Calculated properties

PBEsol run on pseudomorphic silver on the bare (0001) surface of θ-phase TaN terminated by tantalum (remark: the same calculation in r2SCAN+rVV10 missed its lab check on wetting) finished: layer 1 addition energy per atom, relative to the equilibrium bulk metal (negative: wets) = -0.58 eV, film growth energy per atom for monolayer 2, referenced to the relaxed bulk metal = -0.16 eV, film growth energy per atom for monolayer 3, referenced to the relaxed bulk metal = 0.00 eV, energy per unit area to cover the bare substrate with one monolayer taken from the bulk metal = -1.26 J/m^2, −E_ads per atom for the first monolayer, relative to free atoms (positive = bound) = 3.67 eV
rev-vdW-DF2 run on coherent epitaxial V film on Mo(100) (remark: the same calculation in r2SCAN+rVV10 missed its lab check on wetting) finished: layer 1 addition energy per atom, relative to the equilibrium bulk metal (negative: wets) = -0.43 eV, film growth energy per atom for monolayer 2, referenced to the relaxed bulk metal = -0.01 eV, film growth energy per atom for monolayer 3, referenced to the relaxed bulk metal = -0.16 eV, energy per unit area to cover the bare substrate with one monolayer taken from the bulk metal = -0.69 J/m^2, energy cost per atom of placing the first monolayer in the second layer, with the substrate's top layer above it = 0.21 eV
PBEsol run on pseudomorphic aluminum on the bare (0001) surface of θ-phase TaN terminated by tantalum (remark: the same calculation in r2SCAN+rVV10 missed its lab check on wetting) finished: layer 1 addition energy per atom, relative to the equilibrium bulk metal (negative: wets) = -0.97 eV, film growth energy per atom for monolayer 2, referenced to the relaxed bulk metal = -0.13 eV, film growth energy per atom for monolayer 3, referenced to the relaxed bulk metal = -0.03 eV, energy per unit area to cover the bare substrate with one monolayer taken from the bulk metal = -2.09 J/m^2, −E_ads per atom for the first monolayer, relative to free atoms (positive = bound) = 4.78 eV
rev-vdW-DF2 run on Mo grown pseudomorphically on monolayer MoS₂ (remark: the same calculation in r2SCAN+rVV10 missed its lab check on wetting) finished: layer 1 addition energy per atom, relative to the equilibrium bulk metal (negative: wets) = 2.47 eV, film growth energy per atom for monolayer 2, referenced to the relaxed bulk metal = -0.06 eV, film growth energy per atom for monolayer 3, referenced to the relaxed bulk metal = 0.57 eV, energy per unit area to cover the bare substrate with one monolayer taken from the bulk metal = 4.55 J/m^2, −E_ads per atom for the first monolayer, relative to free atoms (positive = bound) = 4.29 eV
rev-vdW-DF2 run on coherent epitaxial Nb film on Mo(100) (remark: the same calculation in r2SCAN+rVV10 missed its lab check on wetting) finished: layer 1 addition energy per atom, relative to the equilibrium bulk metal (negative: wets) = -0.46 eV, film growth energy per atom for monolayer 2, referenced to the relaxed bulk metal = 0.00 eV, film growth energy per atom for monolayer 3, referenced to the relaxed bulk metal = -0.08 eV, energy per unit area to cover the bare substrate with one monolayer taken from the bulk metal = -0.74 J/m^2, energy cost per atom of placing the first monolayer in the second layer, with the substrate's top layer above it = 0.40 eV
RPBE run on pseudomorphic Rh on Mo(100) (remark: the same calculation in r2SCAN+rVV10 missed its lab check on wetting) finished: layer 1 addition energy per atom, relative to the equilibrium bulk metal (negative: wets) = -0.80 eV, energy per unit area to cover the bare substrate with one monolayer taken from the bulk metal = -1.27 J/m^2, −E_ads per atom for the first monolayer, relative to free atoms (positive = bound) = 5.79 eV, energy cost per atom of placing the first monolayer in the second layer, with the substrate's top layer above it = 1.22 eV
RPBE run on pseudomorphic V on the bare W-face of WC(0001) (remark: the same calculation in r2SCAN+rVV10 missed its lab check on wetting) finished: layer 1 addition energy per atom, relative to the equilibrium bulk metal (negative: wets) = 0.28 eV, film growth energy per atom for monolayer 2, referenced to the relaxed bulk metal = -0.19 eV, film growth energy per atom for monolayer 3, referenced to the relaxed bulk metal = 0.16 eV, energy per unit area to cover the bare substrate with one monolayer taken from the bulk metal = 0.61 J/m^2, −E_ads per atom for the first monolayer, relative to free atoms (positive = bound) = 4.55 eV
r²SCAN+rVV10 run on pseudomorphic Zn on W(100) (remark: this method missed its lab check on wetting; the slab's magnetism may be an artefact) finished: layer 1 addition energy per atom, relative to the equilibrium bulk metal (negative: wets) = -1.45 eV, film growth energy per atom for monolayer 2, referenced to the relaxed bulk metal = 0.11 eV, film growth energy per atom for monolayer 3, referenced to the relaxed bulk metal = 0.12 eV, energy per unit area to cover the bare substrate with one monolayer taken from the bulk metal = -2.33 J/m^2, −E_ads per atom for the first monolayer, relative to free atoms (positive = bound) = 3.14 eV, energy cost per atom of placing the first monolayer in the second layer, with the substrate's top layer above it = 2.48 eV
r²SCAN+rVV10 run on Au grown pseudomorphically on monolayer WSe₂ (remark: this method missed its lab check on wetting) finished: layer 1 addition energy per atom, relative to the equilibrium bulk metal (negative: wets) = 1.50 eV, film growth energy per atom for monolayer 2, referenced to the relaxed bulk metal = 0.15 eV, film growth energy per atom for monolayer 3, referenced to the relaxed bulk metal = -0.01 eV, energy per unit area to cover the bare substrate with one monolayer taken from the bulk metal = 2.55 J/m^2, −E_ads per atom for the first monolayer, relative to free atoms (positive = bound) = 2.32 eV
r²SCAN+rVV10 run on coherently strained Al film on bare TiN(100) (remark: this method missed its lab check on wetting) finished: layer 1 addition energy per atom, relative to the equilibrium bulk metal (negative: wets) = 0.20 eV, film growth energy per atom for monolayer 2, referenced to the relaxed bulk metal = 0.07 eV, film growth energy per atom for monolayer 3, referenced to the relaxed bulk metal = 0.20 eV, energy per unit area to cover the bare substrate with one monolayer taken from the bulk metal = 0.36 J/m^2, −E_ads per atom for the first monolayer, relative to free atoms (positive = bound) = 3.54 eV
rev-vdW-DF2 run on coherently strained Nb film on bare ZrN(100) (remark: the same calculation in r2SCAN+rVV10 missed its lab check on wetting) finished: layer 1 addition energy per atom, relative to the equilibrium bulk metal (negative: wets) = 1.11 eV, film growth energy per atom for monolayer 2, referenced to the relaxed bulk metal = -0.23 eV, film growth energy per atom for monolayer 3, referenced to the relaxed bulk metal = -0.29 eV, energy per unit area to cover the bare substrate with one monolayer taken from the bulk metal = 1.70 J/m^2
r²SCAN+rVV10 run on Hf grown pseudomorphically on monolayer MoS₂ (remark: this method missed its lab check on wetting) finished: layer 1 addition energy per atom, relative to the equilibrium bulk metal (negative: wets) = 0.94 eV, film growth energy per atom for monolayer 2, referenced to the relaxed bulk metal = -0.18 eV, film growth energy per atom for monolayer 3, referenced to the relaxed bulk metal = 0.07 eV, energy per unit area to cover the bare substrate with one monolayer taken from the bulk metal = 1.73 J/m^2, −E_ads per atom for the first monolayer, relative to free atoms (positive = bound) = 5.74 eV
PBEsol run on pseudomorphic Rh on Zn(0001) (remark: the same calculation in r2SCAN+rVV10 missed its lab check on wetting) finished: layer 1 addition energy per atom, relative to the equilibrium bulk metal (negative: wets) = 0.48 eV, film growth energy per atom for monolayer 2, referenced to the relaxed bulk metal = 0.22 eV, film growth energy per atom for monolayer 3, referenced to the relaxed bulk metal = 0.01 eV, energy per unit area to cover the bare substrate with one monolayer taken from the bulk metal = 1.31 J/m^2, −E_ads per atom for the first monolayer, relative to free atoms (positive = bound) = 6.20 eV, energy cost per atom of placing the first monolayer in the second layer, with the substrate's top layer above it = -0.73 eV
rev-vdW-DF2 run on pseudomorphic Ag on the bare W-face of WC(0001) (remark: the same calculation in r2SCAN+rVV10 missed its lab check on wetting) finished: layer 1 addition energy per atom, relative to the equilibrium bulk metal (negative: wets) = -0.41 eV, film growth energy per atom for monolayer 2, referenced to the relaxed bulk metal = -0.08 eV, film growth energy per atom for monolayer 3, referenced to the relaxed bulk metal = -0.08 eV, energy per unit area to cover the bare substrate with one monolayer taken from the bulk metal = -0.90 J/m^2, −E_ads per atom for the first monolayer, relative to free atoms (positive = bound) = 3.18 eV
r²SCAN+rVV10 run on coherent epitaxial Re film on Nb(110) (remark: this method missed its lab check on wetting) finished: layer 1 addition energy per atom, relative to the equilibrium bulk metal (negative: wets) = 0.33 eV, film growth energy per atom for monolayer 2, referenced to the relaxed bulk metal = 0.62 eV, film growth energy per atom for monolayer 3, referenced to the relaxed bulk metal = 0.15 eV, energy per unit area to cover the bare substrate with one monolayer taken from the bulk metal = 0.68 J/m^2, −E_ads per atom for the first monolayer, relative to free atoms (positive = bound) = 7.64 eV, energy cost per atom of placing the first monolayer in the second layer, with the substrate's top layer above it = -0.57 eV
RPBE run on coherent epitaxial Pd film on Au(110) (remark: the same calculation in r2SCAN+rVV10 missed its lab check on wetting; this method wrongly makes the bulk metal magnetic) finished: layer 1 addition energy per atom, relative to the equilibrium bulk metal (negative: wets) = 0.15 eV, film growth energy per atom for monolayer 2, referenced to the relaxed bulk metal = 0.24 eV, film growth energy per atom for monolayer 3, referenced to the relaxed bulk metal = 0.03 eV, energy per unit area to cover the bare substrate with one monolayer taken from the bulk metal = 0.19 J/m^2
rev-vdW-DF2 run on coherent epitaxial Ir film on Pd(111) (remark: the same calculation in r2SCAN+rVV10 missed its lab check on wetting) finished: layer 1 addition energy per atom, relative to the equilibrium bulk metal (negative: wets) = 0.61 eV, film growth energy per atom for monolayer 2, referenced to the relaxed bulk metal = -0.08 eV, film growth energy per atom for monolayer 3, referenced to the relaxed bulk metal = -0.05 eV, energy per unit area to cover the bare substrate with one monolayer taken from the bulk metal = 1.48 J/m^2, −E_ads per atom for the first monolayer, relative to free atoms (positive = bound) = 7.09 eV, energy cost per atom of placing the first monolayer in the second layer, with the substrate's top layer above it = -0.37 eV
r²SCAN+rVV10 run on pseudomorphic Ru on monolayer h-BN (remark: this method missed its lab check on wetting) finished: layer 1 addition energy per atom, relative to the equilibrium bulk metal (negative: wets) = 2.37 eV, film growth energy per atom for monolayer 2, referenced to the relaxed bulk metal = 0.21 eV, film growth energy per atom for monolayer 3, referenced to the relaxed bulk metal = 0.41 eV, energy per unit area to cover the bare substrate with one monolayer taken from the bulk metal = 7.03 J/m^2, −E_ads per atom for the first monolayer, relative to free atoms (positive = bound) = 4.30 eV
PBEsol run on coherent epitaxial Ir film on Re(0001) (remark: the same calculation in r2SCAN+rVV10 missed its lab check on wetting) finished: layer 1 addition energy per atom, relative to the equilibrium bulk metal (negative: wets) = -0.59 eV, film growth energy per atom for monolayer 2, referenced to the relaxed bulk metal = 0.25 eV, film growth energy per atom for monolayer 3, referenced to the relaxed bulk metal = -0.02 eV, energy per unit area to cover the bare substrate with one monolayer taken from the bulk metal = -1.45 J/m^2, −E_ads per atom for the first monolayer, relative to free atoms (positive = bound) = 8.97 eV, energy cost per atom of placing the first monolayer in the second layer, with the substrate's top layer above it = 0.38 eV
PBEsol run on coherently strained Zn film on bare TaC(100) (remark: the same calculation in r2SCAN+rVV10 missed its lab check on wetting) finished: layer 1 addition energy per atom, relative to the equilibrium bulk metal (negative: wets) = 0.43 eV, film growth energy per atom for monolayer 2, referenced to the relaxed bulk metal = -0.14 eV, film growth energy per atom for monolayer 3, referenced to the relaxed bulk metal = 0.07 eV, energy per unit area to cover the bare substrate with one monolayer taken from the bulk metal = 0.70 J/m^2, −E_ads per atom for the first monolayer, relative to free atoms (positive = bound) = 1.15 eV
PBEsol run on coherent epitaxial Cu film on Re(0001) (remark: the same calculation in r2SCAN+rVV10 missed its lab check on wetting) finished: layer 1 addition energy per atom, relative to the equilibrium bulk metal (negative: wets) = -0.12 eV, film growth energy per atom for monolayer 2, referenced to the relaxed bulk metal = 0.03 eV, film growth energy per atom for monolayer 3, referenced to the relaxed bulk metal = 0.13 eV, energy per unit area to cover the bare substrate with one monolayer taken from the bulk metal = -0.30 J/m^2, −E_ads per atom for the first monolayer, relative to free atoms (positive = bound) = 4.20 eV, energy cost per atom of placing the first monolayer in the second layer, with the substrate's top layer above it = 1.11 eV
PBEsol run on coherent epitaxial Au film on Nb(110) (remark: the same calculation in r2SCAN+rVV10 missed its lab check on wetting) finished: layer 1 addition energy per atom, relative to the equilibrium bulk metal (negative: wets) = -0.75 eV, film growth energy per atom for monolayer 2, referenced to the relaxed bulk metal = -0.09 eV, film growth energy per atom for monolayer 3, referenced to the relaxed bulk metal = 0.06 eV, energy per unit area to cover the bare substrate with one monolayer taken from the bulk metal = -1.59 J/m^2, −E_ads per atom for the first monolayer, relative to free atoms (positive = bound) = 4.49 eV, energy cost per atom of placing the first monolayer in the second layer, with the substrate's top layer above it = 0.89 eV
RPBE run on pseudomorphic Cu on Pd(110) (remark: the same calculation in r2SCAN+rVV10 missed its lab check on wetting; the program warned about an electronic state; the slab's magnetism may be an artefact) finished: layer 1 addition energy per atom, relative to the equilibrium bulk metal (negative: wets) = -0.22 eV, energy per unit area to cover the bare substrate with one monolayer taken from the bulk metal = -0.31 J/m^2, −E_ads per atom for the first monolayer, relative to free atoms (positive = bound) = 3.25 eV, energy cost per atom of placing the first monolayer in the second layer, with the substrate's top layer above it = 0.04 eV
RPBE run on pseudomorphic Ag on Al(100) (remark: the same calculation in r2SCAN+rVV10 missed its lab check on wetting) finished: layer 1 addition energy per atom, relative to the equilibrium bulk metal (negative: wets) = -0.17 eV, film growth energy per atom for monolayer 2, referenced to the relaxed bulk metal = 0.04 eV, film growth energy per atom for monolayer 3, referenced to the relaxed bulk metal = -0.02 eV, energy per unit area to cover the bare substrate with one monolayer taken from the bulk metal = -0.34 J/m^2, −E_ads per atom for the first monolayer, relative to free atoms (positive = bound) = 2.19 eV, energy cost per atom of placing the first monolayer in the second layer, with the substrate's top layer above it = 0.21 eV
PBEsol run on Zn grown pseudomorphically on monolayer WSe₂ (remark: the same calculation in r2SCAN+rVV10 missed its lab check on wetting) finished: layer 1 addition energy per atom, relative to the equilibrium bulk metal (negative: wets) = 0.99 eV, film growth energy per atom for monolayer 2, referenced to the relaxed bulk metal = 0.37 eV, film growth energy per atom for monolayer 3, referenced to the relaxed bulk metal = 0.24 eV, energy per unit area to cover the bare substrate with one monolayer taken from the bulk metal = 1.71 J/m^2, −E_ads per atom for the first monolayer, relative to free atoms (positive = bound) = 0.60 eV
RPBE run on pseudomorphic W on bare θ-TaN(0001), ending in Ta (remark: the same calculation in r2SCAN+rVV10 missed its lab check on wetting) finished: layer 1 addition energy per atom, relative to the equilibrium bulk metal (negative: wets) = 0.33 eV, film growth energy per atom for monolayer 2, referenced to the relaxed bulk metal = 0.24 eV, film growth energy per atom for monolayer 3, referenced to the relaxed bulk metal = 0.32 eV, energy per unit area to cover the bare substrate with one monolayer taken from the bulk metal = 0.70 J/m^2, −E_ads per atom for the first monolayer, relative to free atoms (positive = bound) = 7.33 eV
RPBE run on coherent epitaxial Ru film on Rh(110) (remark: the same calculation in r2SCAN+rVV10 missed its lab check on wetting) finished: layer 1 addition energy per atom, relative to the equilibrium bulk metal (negative: wets) = 0.44 eV, film growth energy per atom for monolayer 2, referenced to the relaxed bulk metal = 0.04 eV, film growth energy per atom for monolayer 3, referenced to the relaxed bulk metal = 0.09 eV, energy per unit area to cover the bare substrate with one monolayer taken from the bulk metal = 0.67 J/m^2, −E_ads per atom for the first monolayer, relative to free atoms (positive = bound) = 5.54 eV, energy cost per atom of placing the first monolayer in the second layer, with the substrate's top layer above it = -0.35 eV
RPBE run on pseudomorphic Au on Ir(111) (remark: the same calculation in r2SCAN+rVV10 missed its lab check on wetting) finished: layer 1 addition energy per atom, relative to the equilibrium bulk metal (negative: wets) = -0.23 eV, film growth energy per atom for monolayer 2, referenced to the relaxed bulk metal = 0.04 eV, film growth energy per atom for monolayer 3, referenced to the relaxed bulk metal = 0.11 eV, energy per unit area to cover the bare substrate with one monolayer taken from the bulk metal = -0.58 J/m^2, −E_ads per atom for the first monolayer, relative to free atoms (positive = bound) = 2.69 eV, energy cost per atom of placing the first monolayer in the second layer, with the substrate's top layer above it = 1.07 eV
r²SCAN+rVV10 run on coherent epitaxial Cu film on Ru(0001) (remark: this method missed its lab check on wetting) finished: layer 1 addition energy per atom, relative to the equilibrium bulk metal (negative: wets) = -0.20 eV, film growth energy per atom for monolayer 2, referenced to the relaxed bulk metal = 0.05 eV, film growth energy per atom for monolayer 3, referenced to the relaxed bulk metal = 0.08 eV, energy per unit area to cover the bare substrate with one monolayer taken from the bulk metal = -0.51 J/m^2, −E_ads per atom for the first monolayer, relative to free atoms (positive = bound) = 4.34 eV, energy cost per atom of placing the first monolayer in the second layer, with the substrate's top layer above it = 0.89 eV
PBEsol run on pseudomorphic Ti on the bare W-face of WC(0001) (remark: the same calculation in r2SCAN+rVV10 missed its lab check on wetting) finished: layer 1 addition energy per atom, relative to the equilibrium bulk metal (negative: wets) = -0.32 eV, film growth energy per atom for monolayer 2, referenced to the relaxed bulk metal = -0.02 eV, film growth energy per atom for monolayer 3, referenced to the relaxed bulk metal = 0.05 eV, energy per unit area to cover the bare substrate with one monolayer taken from the bulk metal = -0.70 J/m^2, −E_ads per atom for the first monolayer, relative to free atoms (positive = bound) = 6.14 eV
PBEsol run on pseudomorphic Ni on graphene (remark: the same calculation in r2SCAN+rVV10 missed its lab check on wetting) finished: layer 1 addition energy per atom, relative to the equilibrium bulk metal (negative: wets) = 1.50 eV, film growth energy per atom for monolayer 2, referenced to the relaxed bulk metal = -0.03 eV, film growth energy per atom for monolayer 3, referenced to the relaxed bulk metal = 0.02 eV, energy per unit area to cover the bare substrate with one monolayer taken from the bulk metal = 4.58 J/m^2, −E_ads per atom for the first monolayer, relative to free atoms (positive = bound) = 3.96 eV
rev-vdW-DF2 run on pseudomorphic Zr on bare TiN(111), ending in Ti (remark: the same calculation in r2SCAN+rVV10 missed its lab check on wetting; the slab's magnetism may be an artefact; a layer relaxed to another structure in this method) finished: layer 1 addition energy per atom, relative to the equilibrium bulk metal (negative: wets) = -0.19 eV, film growth energy per atom for monolayer 2, referenced to the relaxed bulk metal = 0.12 eV, energy per unit area to cover the bare substrate with one monolayer taken from the bulk metal = -0.39 J/m^2, −E_ads per atom for the first monolayer, relative to free atoms (positive = bound) = 6.54 eV